Calculated properties

[r2SCAN+rVV10] RbBi (P21/c): splitting of the top two valence bands = 0.00 eV
[r2SCAN] KScCl2F2 (P4/mmm): splitting of the top two valence bands = 0.14 eV
[r2SCAN] SrVO2(PO4) (P21/c): splitting of the top two valence bands = 0.00 eV
[r2SCAN] MgCd4O5 (I4/mmm): splitting of the top two valence bands = 0.00 eV
[r2SCAN] PbZn(SO4)2 (R-3): splitting of the top two valence bands = 0.00 eV
[r2SCAN] K3B3O4(OH)4·2H2O (Cmc21): splitting of the top two valence bands = 0.00 eV
[r2SCAN+rVV10] CsTlThCl6 (P-31c): splitting of the top two valence bands = 0.21 eV
[r2SCAN] K2IF5 (P-1): splitting of the top two valence bands = 0.42 eV
[r2SCAN+rVV10] C10H10Cl2N2OS (P-1): splitting of the top two valence bands = 0.00 eV
[r2SCAN] RbLiZnH4 (P21/m): splitting of the top two valence bands = 0.00 eV
[r2SCAN] Na2BeSnF6 (P1): splitting of the top two valence bands = 2.53 eV
[r2SCAN] SrLaTcN4 (P21/m): splitting of the top two valence bands = 0.00 eV